Compound & Case & Theory & Remark & Result \\
\hline
amorphous ternary oxide containing indium and zinc in a mole ratio of 1 to 2 & O atom (bonded to 3 In and 1 Zn; 3.78 Å from the defect) at an O vacancy holding one H (charge -1; as H on metal; the missing O was bonded to 3 In and 1 Zn; nearest metals In at 2.2 Å, In at 2.2 Å, Zn at 2.3 Å, In at 2.3 Å and In at 3.1 Å) & LAK on r2SCAN geometries & such values missed their lab check; a learned potential made the glass; it may ionize in a larger cell; metals trap two of the electrons, and in HSE06 such forms are almost never as stable as charge +1 & ¹⁷O QCC (C_Q) 3.18 MHz \\
amorphous indium gallium zinc oxide with an atomic ratio of In:Ga:Zn = 2:3:1 & O atom (neighbours Ga at 1.90 Å (which has 5 O), In at 2.16 Å (5 O), In at 2.17 Å (6 O); 3.92 Å from the defect) at an O vacancy (charge 0; the missing O was bonded to 1 In and 2 Ga; nearest metals Ga at 1.4 Å, Ga at 1.7 Å, In at 2.3 Å, Ga at 3.5 Å and Zn at 3.6 Å), convolved with a 1 eV broadening function, energies calibrated on the observed peak of ZnO & r2SCAN with a full core hole & not checked against measurements; a learned potential made the glass & O K-edge XANES peak height (absolute cross section, peak 1 of 3) 1.15 Mb; peak absorption cross section at the oxygen K edge (2nd peak out of 3) 0.75 Mb; O K-edge XANES peak cross-section (peak 3 of 3) 0.51 Mb \\
Zn at the Σ7 (321)[-111] symmetric tilt grain boundary in fcc Ir & substituting for Ir 0.5 Å from the boundary plane, one solute atom per 0.83 nm² & r2SCAN & this method missed its lab check & energy of the segregated solute minus that of the solute on a substitutional site in bulk Ir -0.05 eV \\
the gas-phase reaction Ti(NH2)(OMe)3 → Ti(OMe)3 + NH2 & - & a collision-limit estimate on PBE0-D3(BJ) & not checked against measurements & upper bound on log10(k∞/s⁻¹) at 200 °C -17.2; upper bound on log10(k∞/s⁻¹) at 300 °C -11.0; upper bound on log10(k∞/s⁻¹) at 400 °C -6.6 \\
polar o-phase (Pca21) ZrO$_{2}$ containing uncompensated O vacancies at a site concentration of 3.12% & biaxially strained (+2%) (001) film, Zr$_{32}$O$_{62}$ cell, single-domain reversal with the polar and non-polar spacer layers swapping roles & LDA & not checked against measurements; an electronic state is unsure & ΔE(reversed − initial), same dopant site occupancy 16.3 meV per formula unit; half the switched polarization along c 52.7 μC cm⁻² \\
baddeleyite (ZrO$_{2}$) & vacancy–Y defect pair ($\mathrm{V_{O}}$–$\mathrm{Y_{Zr}}$), charge 0, spin 1/2, on the O site with 3 Zr at a mean 2.09 Å, about C1 symmetry, nucleus: Zr with 6 O at 2.05 to 2.27 Å, 3.49 Å from the atom with the most spin & HSE06 & hardly checked against measurements for such a metal; much of the isotropic part may be the PAW potential's error; the isotropic part is numerically unsure by about 3 MHz; the orbital term is left out, and may be large; the isotropic part lacks core polarization & ⁹¹Zr hyperfine interaction tensor eigenvalue closest to zero -22.7 MHz; ⁹¹Zr principal hyperfine coupling constant of intermediate magnitude -28.7 MHz; zirconium-91 principal hyperfine coupling (largest in magnitude) -60.4 MHz \\
a Ge dangling bond (backed by two O and one Ge) with P in place of the Ge near the interface of GeO2 on Ge(001) (model 2) & 1.2 Å into the amorphous GeO2 from interface 1 & HISS & one site in one model; shallow levels aren't counted; the defect moves or rebonds away from this site; its depth differs with its charge & thermodynamically stable charge state with the Fermi level at the Ge valence band maximum 2 e; stable charge q with the Fermi energy at the bottom of the Ge conduction band 0.00 e \\
WSe$_{2}$ & W knock-on, 2H polytype, 6-fold Se-coordinated, 150-atom supercell at 0 K, r2SCAN+rVV10 lattice constants, recoil along [1 -0.71 -0.29 -0.73], 24° from the nearest bond direction, impact parameter 1.0 Å to the Se atom 2.3 Å ahead, single trajectory at a 27.1 eV recoil & PBEsol on r2SCAN geometries & not checked against measurements & trajectory maximum of E$_{pot}$ − E$_{pot}$(perfect crystal) 19.59 eV \\